When an F atom (bonded to Al and Ru of the surface) of reacted ClF3 (split into Cl (on Al and Ru), F (on Al and Ru) and 2 × F (on Al)) on pristine RuAl (110) facet (coverage = 1.00/nm2) is calculated with r2SCAN ΔSCF on r2SCAN+rVV10 geometries (remark: not checked against measurements; other products may be lower), the core-level shift (CLS) of F 1s, after addition of the surface's pre-adsorption work function, with respect to the mean over the distinct F atoms bound to Cl in the free ClF3 molecule is -4.22 eV, the initial-state part of the F 1s shift (relative to F bonded to Cl in gaseous ClF3, the mean over its unlike such atoms, after adding the adsorbate-free surface's work function) is -1.45 eV and the final-state (screening) part of the F 1s shift (relative to F bonded to Cl in gaseous ClF3, the mean over its unlike such atoms, after adding the adsorbate-free surface's work function) is -2.77 eV.
When the point defect La_Ca in fluorite CaF2 (charge +1, atom: F with 1 La at 2.39 Å and 3 Ca at 2.40 Å, 2.4 Å from the defect) is calculated with HSE06 ΔSCF on r2SCAN geometries (remark: such values missed their lab check, which had only other elements), the change in fluorine 1s binding energy from its perfect-crystal value is 1.01 eV.